Li2SrSnS4 (#121) / r2SCAN / effective hole mass parallel to the ab plane 0.80 m0 / effective mass of holes in the c direction 1.8 m0